DFT results

Y4Sn2C [I4/mmm, #139] | r2SCAN | ΔH_f: -0.83 eV/atom
RbLiZnO2 [I-4m2, #119] | r2SCAN | ΔH_f: -1.68 eV/atom
Mg2HfB4 [R-3m] | r2SCAN | ΔH_f: -0.50 eV/atom
HfSiS [P4/nmm, #129] | r2SCAN+rVV10 | ΔH_f: -1.30 eV/atom
VMn2CoSb2 [P-4m2, #115] | r2SCAN | ΔH_f: -0.17 eV/atom
ZrCu3As2 [P-3m1, #164] | r2SCAN | ΔH_f: -0.29 eV/atom
SrCu2GeSe4 [Ama2, #40] | r2SCAN+rVV10 | ΔH_f: -0.81 eV/atom
BaSrCaF6 [P3m1] | r2SCAN | ΔH_f: -4.18 eV/atom
CaMgSi [P4/nmm] | r2SCAN | ΔH_f: -0.48 eV/atom
NiCuAl2 [Fm-3m, #225] | r2SCAN | ΔH_f: -0.47 eV/atom
Nd4Ru3OsSi4 [P-4m2] | r2SCAN | ΔH_f: -0.80 eV/atom
LaScAu [Pnma] | r2SCAN | ΔH_f: -0.65 eV/atom